Relaxed structures from a DFT study of interstitial Cu at the Zn core of the 30° Shockley partial in ZnSe (F-43m)

They can include metastable forms and reference structures, such as a clean host or a free molecule. Learned potentials proposed many of the starting structures, and made any amorphous part.

The defect in the dipole's cell (CuSe288Zn288, net moment 0.9 μB), relaxed in r2SCAN:
577
Lattice="21.4935 -19.6491 0.9503 20.2659 19.6491 -1.1305 0 0 16.0278" pbc="T T T"
Se 11.021 9.349 -0.513
Zn 27.239 10.267 -0.521
Se 27.237 12.693 -0.483
Se 15.692 6.107 -0.377
Zn 24.955 6.983 -0.412
Se 17.991 9.382 -0.374
Se 24.938 9.42 -0.429
Zn 13.348 10.158 -0.43
Zn 20.305 10.209 -0.374
Se 13.37 12.639 -0.407
Se 20.317 12.663 -0.351
Zn 15.704 13.45 -0.356
Zn 22.635 13.502 -0.385
Zn 22.72 3.69 -0.27
Se 22.664 6.135 -0.35
Zn 18.003 6.922 -0.344
Se 22.668 15.949 -0.316
Zn 18.096 16.76 -0.26
Se 25.242 -0.42 -0.075
Zn 20.605 0.409 -0.088
Zn 27.481 0.477 -0.092
Zn 13.693 0.384 -0.034
Se 16.16 -3.693 0.146
Zn 18.444 -2.866 0.082
Zn 25.412 -2.875 0.118
Se 30.219 -3.629 0.215
Se 13.917 -6.966 0.33
Se 27.854 -6.956 0.251
Zn 11.544 -2.865 0.287
Zn 30.168 -6.176 0.373
Zn 9.29 -6.143 0.543
Se 9.271 -3.729 0.615
Zn 32.586 -2.878 0.629
Se 37.248 -3.731 0.681
Zn 4.728 -2.85 0.749
Se 39.695 -0.428 0.808
Se 4.806 -0.401 0.855
Se 32.774 -0.402 0.863
Zn 37.425 0.424 0.866
Zn 2.543 0.429 0.954
Zn 9.391 0.273 1.05
Se 37.584 2.869 1.061
Zn 5.123 3.672 1.194
Zn 33.082 3.801 1.204
Se 33.066 6.215 1.271
Zn 30.736 0.68 1.397
Se 9.818 2.756 1.367
Zn 7.518 6.883 1.402
Se 30.753 3.043 1.451
Se 12.172 6.03 1.545
Zn 28.41 7.039 1.459
Se 28.407 9.46 1.47
Zn 26.087 13.515 1.534
Zn 12.175 3.519 1.594
Se 26.13 6.167 1.587
Zn 14.484 6.87 1.617
Se 14.5 9.35 1.582
Se 21.467 9.397 1.627
Zn 16.82 10.175 1.628
Zn 23.773 10.234 1.581
Se 16.846 12.642 1.649
Se 23.774 12.674 1.61
Se 16.955 2.848 1.724
Se 23.897 2.861 1.741
Zn 19.249 3.668 1.744
Zn 26.156 3.734 1.66
Se 19.187 6.122 1.665
Zn 21.488 6.948 1.652
Zn 19.17 13.474 1.659
Se 19.221 15.931 1.733
Zn 21.549 16.778 1.703
Se 21.782 -0.419 1.93
Se 28.708 -0.412 1.925
Zn 17.144 0.398 1.913
Zn 24.057 0.418 1.913
Se 14.879 -0.429 1.971
Se 24.252 -16.766 2.107
Zn 19.645 -15.942 2.135
Se 19.624 -3.683 2.095
Se 26.63 -3.682 2.136
Zn 14.97 -2.871 2.137
Zn 21.92 -2.87 2.081
Se 19.702 -13.492 2.209
Se 26.66 -13.506 2.225
Zn 22.026 -12.673 2.19
Se 22.039 -10.216 2.211
Zn 17.413 -9.388 2.249
Zn 24.36 -9.412 2.229
Se 17.382 -6.948 2.228
Se 24.349 -6.948 2.192
Zn 26.665 -6.157 2.245
Zn 19.685 -6.132 2.179
Zn 28.937 -2.887 2.223
Zn 15.123 -12.638 2.293
Se 29.018 -10.27 2.321
Se 15.103 -10.208 2.328
Zn 12.748 -6.134 2.334
Se 12.702 -3.717 2.284
Zn 31.334 -9.463 2.417
Se 31.362 -6.968 2.367
Zn 10.458 -9.382 2.481
Se 10.445 -6.962 2.529
Zn 33.697 -6.188 2.535
Se 33.748 -3.708 2.606
Zn 8.135 -2.823 2.629
Se 5.829 -3.707 2.735
Zn 36.099 -2.895 2.682
Se 36.238 -0.432 2.849
Zn 40.864 0.42 2.822
Se 1.381 -0.413 2.948
Zn 6.016 0.368 2.865
Zn 33.996 0.473 2.895
Se 8.225 -0.464 2.98
Zn 36.479 3.722 3.078
Se 6.264 2.841 3.197
Se 34.152 2.897 3.187
Zn 31.908 7.031 3.292
Zn 8.665 3.495 3.384
Se 8.673 6.027 3.408
Se 29.588 6.241 3.448
Zn 29.551 3.835 3.472
Zn 10.989 6.861 3.521
Se 11.008 9.356 3.473
Zn 27.239 10.267 3.486
Se 27.237 12.692 3.523
Se 13.436 2.793 3.635
Se 15.691 6.099 3.63
Zn 24.954 6.984 3.594
Se 17.992 9.379 3.633
Se 24.938 9.42 3.578
Zn 13.331 10.166 3.574
Zn 20.305 10.208 3.634
Se 13.361 12.645 3.584
Zn 22.635 13.501 3.623
Se 27.333 2.892 3.665
Zn 15.728 3.633 3.703
Zn 22.72 3.69 3.736
Se 22.664 6.135 3.657
Zn 18.001 6.919 3.662
Se 20.318 12.661 3.657
Zn 15.692 13.457 3.65
Se 22.671 15.948 3.695
Zn 18.083 16.76 3.741
Se 20.437 2.855 3.76
Se 11.441 -0.511 3.856
Se 18.322 -0.418 3.934
Se 25.244 -0.424 3.93
Zn 20.6 0.408 3.917
Zn 27.488 0.467 3.907
Zn 13.651 0.319 3.979
Se 20.771 -16.776 4.129
Zn 23.109 -15.949 4.114
Se 16.15 -3.688 4.148
Se 23.113 -3.684 4.096
Zn 18.436 -2.865 4.086
Zn 25.418 -2.881 4.123
Se 23.172 -13.49 4.19
Zn 18.566 -12.663 4.221
Zn 25.506 -12.688 4.223
Se 18.566 -10.217 4.247
Se 25.526 -10.219 4.237
Zn 20.88 -9.401 4.216
Se 20.858 -6.948 4.186
Zn 16.208 -6.126 4.232
Zn 23.167 -6.142 4.188
Se 30.212 -3.636 4.229
Se 16.246 -13.488 4.284
Zn 13.94 -9.387 4.34
Zn 27.855 -9.431 4.307
Se 13.912 -6.96 4.332
Se 27.862 -6.947 4.257
Zn 30.183 -6.138 4.347
Zn 11.562 -2.844 4.325
Se 11.625 -10.197 4.468
Zn 9.287 -6.129 4.553
Se 9.271 -3.722 4.612
Zn 32.56 -2.908 4.6
Se 37.239 -3.726 4.674
Zn 4.729 -2.85 4.76
Se 39.693 -0.428 4.813
Se 4.807 -0.402 4.878
Se 32.767 -0.415 4.866
Zn 37.419 0.418 4.867
Zn 2.544 0.428 4.965
Se 37.584 2.865 5.067
Zn 5.113 3.677 5.186
Zn 33.08 3.803 5.212
Se 33.064 6.216 5.278
Zn 30.741 0.676 5.424
Se 9.899 2.764 5.439
Zn 7.512 6.902 5.376
Se 30.752 3.041 5.459
Se 12.187 6.082 5.543
Zn 28.409 7.039 5.464
Se 28.406 9.46 5.476
Zn 26.094 13.521 5.54
Zn 12.207 3.598 5.588
Se 26.129 6.168 5.592
Zn 14.503 6.895 5.62
Se 14.503 9.369 5.585
Se 21.47 9.397 5.634
Zn 16.823 10.185 5.632
Zn 23.776 10.237 5.589
Se 23.781 12.679 5.617
Se 16.952 2.848 5.728
Se 23.897 2.861 5.746
Zn 19.246 3.667 5.75
Zn 26.156 3.735 5.661
Se 19.187 6.121 5.672
Zn 21.489 6.948 5.659
Se 16.845 12.649 5.652
Zn 19.168 13.477 5.664
Se 19.216 15.933 5.734
Zn 21.543 16.78 5.708
Zn 10.276 0.275 5.767
Se 21.78 -0.419 5.934
Se 28.704 -0.408 5.934
Zn 17.146 0.399 5.926
Zn 24.056 0.417 5.913
Se 14.882 -0.433 5.988
Se 24.247 -16.766 6.114
Zn 19.644 -15.944 6.141
Se 19.619 -3.685 6.097
Se 26.634 -3.677 6.146
Zn 21.913 -2.87 6.08
Se 19.703 -13.493 6.216
Se 26.657 -13.502 6.226
Zn 22.028 -12.674 6.198
Se 22.041 -10.216 6.219
Zn 24.362 -9.412 6.236
Se 17.38 -6.948 6.232
Se 24.351 -6.947 6.199
Zn 26.668 -6.152 6.245
Zn 19.683 -6.132 6.184
Zn 14.98 -2.871 6.156
Zn 28.955 -2.893 6.179
Zn 15.121 -12.637 6.299
Se 29.019 -10.26 6.316
Se 15.101 -10.207 6.333
Zn 17.412 -9.389 6.255
Zn 12.751 -6.148 6.349
Se 12.714 -3.73 6.302
Zn 31.342 -9.458 6.409
Se 31.358 -6.965 6.361
Zn 10.458 -9.385 6.487
Se 10.445 -6.966 6.533
Zn 33.692 -6.187 6.53
Se 33.742 -3.705 6.596
Zn 8.166 -2.855 6.647
Se 5.846 -3.696 6.743
Zn 36.095 -2.903 6.678
Zn 40.858 0.421 6.827
Se 8.215 -0.436 6.907
Se 36.237 -0.436 6.854
Zn 5.984 0.442 6.873
Zn 33.994 0.466 6.887
Se 1.374 -0.412 6.955
Zn 36.477 3.721 7.081
Se 6.276 2.884 7.194
Se 34.151 2.892 7.191
Zn 31.908 7.034 7.3
Zn 8.673 3.615 7.369
Se 8.667 6.098 7.401
Zn 29.552 3.839 7.476
Se 29.588 6.245 7.455
Zn 11.002 6.874 7.531
Se 11.012 9.368 7.478
Zn 27.24 10.268 7.493
Se 27.237 12.694 7.531
Se 13.447 2.824 7.637
Se 15.694 6.108 7.636
Zn 24.956 6.982 7.601
Se 17.992 9.382 7.638
Se 24.939 9.419 7.585
Zn 13.334 10.174 7.579
Zn 20.306 10.209 7.639
Se 13.359 12.653 7.588
Zn 22.635 13.502 7.629
Se 27.33 2.905 7.669
Zn 15.748 3.644 7.715
Zn 22.722 3.689 7.742
Se 22.665 6.135 7.664
Zn 18.004 6.923 7.669
Se 20.318 12.662 7.662
Zn 15.691 13.459 7.654
Se 22.671 15.949 7.697
Zn 18.085 16.761 7.744
Se 20.438 2.855 7.766
Se 11.452 -0.465 7.937
Se 18.33 -0.42 7.942
Se 25.239 -0.42 7.933
Zn 20.606 0.408 7.925
Zn 27.479 0.483 7.9
Zn 13.695 0.384 7.98
Se 20.771 -16.775 8.137
Zn 23.109 -15.948 8.123
Se 23.098 -3.686 8.098
Zn 18.444 -2.866 8.095
Zn 25.396 -2.878 8.111
Se 23.174 -13.489 8.198
Zn 18.564 -12.664 8.226
Zn 25.511 -12.692 8.23
Se 25.528 -10.222 8.244
Zn 20.878 -9.402 8.221
Se 20.855 -6.949 8.192
Zn 16.212 -6.131 8.24
Zn 23.164 -6.143 8.191
Se 16.16 -3.694 8.159
Se 30.21 -3.634 8.224
Se 16.245 -13.488 8.29
Se 18.564 -10.217 8.253
Zn 13.942 -9.392 8.348
Zn 27.859 -9.442 8.309
Se 13.917 -6.966 8.343
Se 27.862 -6.954 8.261
Zn 30.18 -6.138 8.335
Zn 11.545 -2.865 8.301
Se 11.625 -10.194 8.476
Zn 9.291 -6.143 8.557
Se 9.272 -3.729 8.629
Zn 32.559 -2.904 8.588
Se 37.242 -3.724 8.674
Zn 4.729 -2.85 8.762
Se 39.693 -0.427 8.82
Se 4.807 -0.401 8.868
Se 32.769 -0.414 8.869
Zn 37.419 0.418 8.867
Zn 2.544 0.43 8.967
Zn 9.392 0.274 9.065
Se 37.582 2.865 9.072
Zn 5.124 3.673 9.207
Zn 33.082 3.805 9.214
Se 33.066 6.218 9.284
Zn 30.737 0.683 9.386
Se 9.818 2.757 9.379
Zn 7.519 6.884 9.412
Se 30.753 3.046 9.462
Se 12.172 6.031 9.544
Zn 28.41 7.04 9.472
Se 28.407 9.461 9.484
Zn 26.088 13.516 9.548
Zn 12.175 3.52 9.603
Se 26.13 6.167 9.601
Zn 14.484 6.873 9.627
Se 14.499 9.354 9.587
Se 21.468 9.396 9.641
Zn 16.819 10.176 9.638
Zn 23.774 10.234 9.595
Se 23.775 12.674 9.624
Se 16.956 2.847 9.738
Zn 26.157 3.734 9.671
Se 19.188 6.121 9.679
Zn 21.489 6.948 9.666
Se 16.844 12.643 9.656
Zn 19.169 13.474 9.67
Se 19.219 15.931 9.737
Zn 21.548 16.778 9.714
Se 23.897 2.861 9.755
Zn 19.25 3.667 9.758
Se 21.782 -0.419 9.944
Se 28.696 -0.381 9.932
Zn 17.146 0.397 9.928
Zn 24.057 0.418 9.92
Se 14.881 -0.429 9.985
Se 24.253 -16.766 10.12
Zn 19.642 -15.944 10.147
Se 19.623 -3.684 10.109
Se 26.594 -3.686 10.144
Zn 21.918 -2.869 10.093
Zn 28.872 -2.854 10.08
Se 19.701 -13.494 10.222
Se 26.66 -13.506 10.238
Zn 22.025 -12.675 10.203
Se 22.038 -10.218 10.225
Zn 24.358 -9.415 10.239
Se 24.345 -6.951 10.204
Se 17.382 -6.948 10.242
Zn 26.661 -6.161 10.239
Zn 19.685 -6.132 10.193
Zn 14.972 -2.871 10.151
Zn 15.123 -12.637 10.306
Se 29.018 -10.269 10.328
Se 15.103 -10.207 10.342
Zn 17.413 -9.388 10.263
Zn 12.749 -6.134 10.349
Se 12.704 -3.717 10.298
Zn 31.333 -9.458 10.406
Se 31.358 -6.962 10.362
Zn 10.459 -9.381 10.496
Se 10.445 -6.961 10.544
Zn 33.693 -6.182 10.531
Se 33.746 -3.7 10.591
Zn 8.136 -2.823 10.644
Se 5.83 -3.706 10.75
Zn 36.101 -2.893 10.671
Zn 40.863 0.42 10.832
Se 36.24 -0.431 10.86
Zn 6.016 0.366 10.878
Zn 34 0.476 10.882
Se 8.226 -0.463 10.996
Se 1.38 -0.413 10.961
Zn 36.479 3.723 11.086
Se 6.263 2.839 11.21
Se 34.152 2.897 11.196
Zn 31.909 7.032 11.306
Zn 8.664 3.492 11.397
Se 8.672 6.025 11.42
Zn 29.553 3.836 11.483
Se 29.589 6.243 11.463
Zn 10.994 6.842 11.524
Se 11.019 9.344 11.463
Zn 27.239 10.267 11.5
Se 27.237 12.692 11.538
Se 13.435 2.793 11.646
Se 15.69 6.099 11.64
Zn 24.955 6.983 11.609
Se 17.991 9.379 11.644
Se 24.938 9.419 11.592
Zn 13.343 10.16 11.584
Zn 20.305 10.208 11.646
Se 13.36 12.645 11.586
Zn 22.634 13.501 11.636
Se 27.332 2.9 11.681
Zn 15.727 3.632 11.715
Se 22.665 6.135 11.672
Zn 18.001 6.918 11.674
Se 20.317 12.661 11.669
Zn 15.698 13.449 11.66
Se 22.668 15.948 11.707
Zn 18.093 16.76 11.746
Se 20.438 2.855 11.775
Zn 22.722 3.689 11.751
Se 11.441 -0.512 11.869
Se 18.324 -0.418 11.949
Se 25.24 -0.42 11.945
Zn 20.602 0.407 11.933
Zn 27.478 0.477 11.919
Zn 13.651 0.318 11.992
Se 20.77 -16.776 12.142
Zn 23.107 -15.95 12.126
Se 23.108 -3.684 12.112
Zn 18.439 -2.865 12.102
Zn 25.408 -2.874 12.138
Se 23.17 -13.49 12.203
Zn 18.566 -12.663 12.234
Zn 25.504 -12.69 12.234
Se 25.525 -10.22 12.25
Zn 20.881 -9.401 12.229
Se 20.858 -6.948 12.2
Zn 16.209 -6.125 12.247
Zn 23.167 -6.142 12.2
Se 16.152 -3.687 12.163
Se 30.183 -3.592 12.211
Se 16.247 -13.487 12.297
Se 18.566 -10.216 12.261
Zn 27.853 -9.436 12.306
Se 13.913 -6.96 12.347
Se 27.849 -6.949 12.27
Zn 30.156 -6.16 12.311
Zn 11.562 -2.845 12.338
Zn 13.941 -9.387 12.354
Se 11.626 -10.196 12.482
Zn 9.287 -6.13 12.567
Se 9.272 -3.722 12.627
Zn 32.599 -2.853 12.562
Se 37.244 -3.73 12.667
Zn 4.727 -2.851 12.774
Se 39.694 -0.428 12.825
Se 4.805 -0.403 12.891
Se 32.781 -0.4 12.877
Zn 37.424 0.427 12.871
Zn 2.542 0.426 12.978
Se 37.585 2.87 13.078
Zn 5.109 3.67 13.199
Zn 33.084 3.803 13.223
Se 33.066 6.216 13.292
Zn 30.745 0.681 13.428
Zn 7.503 6.881 13.39
Se 9.898 2.762 13.452
Se 30.754 3.043 13.471
Zn 28.41 7.039 13.479
Se 28.406 9.459 13.491
Zn 12.207 3.593 13.602
Se 12.186 6.078 13.556
Se 26.13 6.167 13.608
Zn 14.503 6.887 13.632
Se 14.506 9.365 13.597
Se 21.469 9.398 13.648
Zn 16.827 10.181 13.645
Zn 23.775 10.237 13.602
Se 23.779 12.679 13.631
Zn 26.093 13.521 13.554
Se 16.951 2.849 13.741
Zn 26.157 3.735 13.681
Se 19.186 6.122 13.686
Zn 21.488 6.949 13.673
Se 16.846 12.647 13.664
Zn 19.172 13.477 13.677
Se 19.213 15.934 13.747
Zn 21.542 16.779 13.722
Zn 10.272 0.273 13.778
Se 23.897 2.861 13.763
Zn 19.246 3.668 13.764
Zn 17.145 0.4 13.939
Zn 24.056 0.419 13.932
Se 14.882 -0.432 14.002
Se 21.782 -0.419 13.951
Se 28.703 -0.387 13.951
Se 24.243 -16.768 14.128
Cu 31.461 -4.61 14.104
Se 19.622 -3.684 14.114
Zn 21.917 -2.869 14.102
Zn 19.646 -15.942 14.154
Se 19.703 -13.492 14.23
Se 26.649 -13.509 14.24
Zn 22.028 -12.673 14.212
Se 22.041 -10.216 14.233
Se 17.381 -6.948 14.247
Se 24.35 -6.947 14.214
Zn 19.684 -6.132 14.199
Se 26.624 -3.678 14.162
Zn 14.981 -2.871 14.17
Zn 28.916 -2.854 14.182
Zn 15.123 -12.637 14.312
Se 28.998 -10.274 14.331
Se 15.102 -10.207 14.347
Zn 17.413 -9.388 14.269
Zn 24.362 -9.412 14.25
Zn 26.663 -6.152 14.263
Se 12.714 -3.73 14.316
Zn 31.346 -9.64 14.426
Se 31.352 -7.033 14.395
Zn 12.751 -6.148 14.363
Zn 10.459 -9.386 14.502
Se 10.445 -6.966 14.547
Zn 33.74 -6.237 14.556
Se 33.764 -3.702 14.637
Zn 8.165 -2.856 14.661
Zn 36.208 -2.874 14.69
Se 5.844 -3.696 14.757
Zn 40.858 0.422 14.841
Se 8.213 -0.437 14.92
Se 36.247 -0.422 14.869
Zn 5.981 0.44 14.887
Zn 34 0.469 14.91
Se 1.373 -0.413 14.969
Zn 36.48 3.722 15.096
Se 6.274 2.882 15.208
Se 34.154 2.893 15.206
Zn 31.909 7.032 15.314
Zn 8.672 3.609 15.385
Se 8.666 6.093 15.416
Zn 29.553 3.836 15.492
Se 29.589 6.242 15.469
Zn 11.007 6.85 15.556
Se 13.445 2.824 15.653
Se 27.332 2.899 15.689
Zn 15.747 3.643 15.729
Se 20.437 2.855 15.78
Se 11.45 -0.466 15.949
Se 18.329 -0.419 15.956
Zn 23.108 -15.949 16.138
Se 23.11 -3.683 16.118
Se 20.77 -16.775 16.151
Se 23.173 -13.49 16.212
Zn 18.566 -12.662 16.241
Zn 25.509 -12.694 16.247
Zn 20.88 -9.4 16.236
Se 20.857 -6.947 16.206
Zn 23.166 -6.141 16.209
Se 16.246 -13.487 16.304
Se 18.565 -10.216 16.267
Se 25.527 -10.223 16.259
Zn 27.857 -9.446 16.34
Zn 16.212 -6.131 16.254
Zn 13.942 -9.392 16.363
Se 11.625 -10.197 16.49
